Computed values

1. ZrGa2 (Cmmm, no. 65): r²SCAN+rVV10 planar-surface α_s 43 %, −ε_1/ε_2 at 555 nm 0.00, optical reflectivity at a wavelength of 555 nm 53 %, luminous transmittance in daylight (10 nm film) 19 %, polarization-dependent reflectance difference (555 nm) 5 points, ω_p,mid/ω_p,max (principal values) 0.99
2. PbHfO3 (Amm2, no. 38): LDA formation enthalpy -2.80 eV/atom